Simulation summary

PBEsol gives Fr1 Hg1 Li1 S2 (I4̄m2) (remark: doubtful) a mean high-frequency relative permittivity of 5.989 and a polarization-averaged long-wavelength refractive index of 2.447.
PBEsol gives CdTeO₄ (cadmium tellurate) (Pmn2₁) (remark: doubtful) a mean high-frequency relative permittivity of 4.519 and a polarization-averaged long-wavelength refractive index of 2.126.
r2SCAN+D4 gives As4 C2 O4 Se3 (C2/c) (remark: doubtful) a mean high-frequency relative permittivity of 4.982 and a polarization-averaged long-wavelength refractive index of 2.232.
EV93 predicts that Au1 O3 V1 (R3̄) (remark: doubtful) has a mean high-frequency relative permittivity of 10.11 and a polarization-averaged long-wavelength refractive index of 3.180.
PBEsol predicts that K1 Li1 O4 S1 (I4̄) has a mean high-frequency relative permittivity of 2.115, a polarization-averaged long-wavelength refractive index of 1.454 and a signed birefringence (nε − nω) of -0.004. Experimentally, K1 Li1 O4 S1 (II, P63) has a size of the birefringence of 0.0006 (at 546.1 nm). Experimentally, K1 Li1 O4 S1 (P63) has a refractive index of 1.4717 (at 589 nm, along c, 298 K).
AK13 predicts that CsNa2NbSe4 (I-42m) has a mean high-frequency relative permittivity of 3.625, a polarization-averaged long-wavelength refractive index of 1.904 and a signed birefringence (nε − nω) of 0.034.
PBEsol gives Cs1 F2 I1 (P6₃/mmc) a mean high-frequency relative permittivity of 2.418, a polarization-averaged long-wavelength refractive index of 1.555 and a signed birefringence (nε − nω) of 0.121.
PBEsol predicts that Bi2 O1 Yb4 (I4/mmm) (remark: doubtful) has a mean high-frequency relative permittivity of 17.88 and a polarization-averaged long-wavelength refractive index of 4.229.
PBEsol predicts that Cu1 Ge1 S3 Y1 (P2₁/m) (remark: doubtful) has a mean high-frequency relative permittivity of 9.358 and a polarization-averaged long-wavelength refractive index of 3.059.
PBEsol predicts that Au1 Rb1 Se1 (Cmcm) has a mean high-frequency relative permittivity of 4.872 and a polarization-averaged long-wavelength refractive index of 2.207.
PBEsol predicts that Cl4 In2 Na1 Tl1 (P2/m) has a mean high-frequency relative permittivity of 4.798 and a polarization-averaged long-wavelength refractive index of 2.190.
PBEsol predicts that Br2 I1 In1 (P6₃/mmc) (remark: doubtful: it relaxed to a cell whose proportions differ from the given one's by over 8%) has a mean high-frequency relative permittivity of 4.745 and a polarization-averaged long-wavelength refractive index of 2.178.
PBEsol gives Li1 Sb1 Sr1 (P6₃/mmc) (remark: doubtful) a mean high-frequency relative permittivity of 10.47 and a polarization-averaged long-wavelength refractive index of 3.236.
PBEsol gives Al1 Fe1 Mg1 Nb1 (F4̄3m) (remark: doubtful) a mean high-frequency relative permittivity of 32.00 and a polarization-averaged long-wavelength refractive index of 5.657.
PBEsol predicts that Pb1 S3 Zr1 (Pm3̄m) (remark: doubtful) has a mean high-frequency relative permittivity of 16.02 and a polarization-averaged long-wavelength refractive index of 4.003.
r2SCAN gives Cs2 I6 Po1 (Fm3̄m) (+1.5% isotropic strain within the (110) plane) a mean high-frequency relative permittivity of 4.355 and a polarization-averaged long-wavelength refractive index of 2.087.